DFT results

r2SCAN+rVV10 run on Cr₄AgZnTe₅Se₃ (Cm) (remark: doubtful: it includes the strain energy of another functional's geometry) finished: mixing energy relative to Cr₄AgZnTe₈ and Cr₄AgZnSe₈ in the F4̄3m structure = 21.10 meV/atom